Calculated properties

r2SCAN+rVV10 gives Ba-Nb co-doped m-ZrO$_2$ (P21/c), 6.25 cat% Ba and 12.5 cat% Nb (stress-free, Zr$_{26}$Nb$_4$Ba$_2$O$_{64}$ SQS supercell, one configuration) an effective coordination number of O of 3.2 and an average bond length of O of 2.127 angstrom.
r2SCAN+rVV10 gives polar orthorhombic (Pca21) Hf0.5Zr0.5O2 with Sr on 3.12% of the cation sites and compensating vacancies on 1.56% of the O sites (clamped to the polar phase's (111) plane at -2% biaxial strain, in its own lowest orientation, one quasi-random Zr16Hf15SrO63 cell) an effective coordination number of O of 3.4 and an average bond length of O of 2.123 angstrom.
r2SCAN+rVV10 predicts that monoclinic (P21/c) HfO2 with Sr on 6.25% of the cation sites and W on 6.25% of the cation sites (stress-free, one quasi-random Hf28Sr2W2O64 cell) has an effective coordination number of O of 3.3 and an average bond length of O of 2.116 angstrom.
r2SCAN+rVV10 predicts that antipolar orthorhombic (Pbca) HfO2 with Sc on 3.12% of the cation sites and V on 3.12% of the cation sites (stress-free, one quasi-random Hf30ScVO64 cell) has an effective coordination number of O of 3.4 and an average bond length of O of 2.119 angstrom.